Computed values

We ran PET-OMat-S (machine-learned potential) on MoCoGe (P6₃/mmc) (under 6 GPa pressure) and found that its relative enthalpy ΔH vs. the Pnma polymorph is 105.0 meV per atom.